First-principles data

Task: estimate the r²SCAN+rVV10 result for the etch step (*Ge)(*GeH)2Ge(OH) + H2O(g) → (*Ge)(*GeH)Ge(OH)2 + *GeH2 (H2O breaking the Ge-Ge chain bond) on slab of Ge(110) whose top-layer atoms are each capped with one H (in-plane cell area of 1.36 nm²).
Answer: newly formed Ge–O bond distance in the product state 1.80 Å and newly formed Ge–H bond distance in the product state 1.53 Å